DFT results

1. defect stannite ZnGa2Se4 (I-42m): r2SCAN cell volume per atom 24.0 Å³ per atom
2. CdIrF6 (R-3): r2SCAN magnetic moment per atom 0.12 μ_B/atom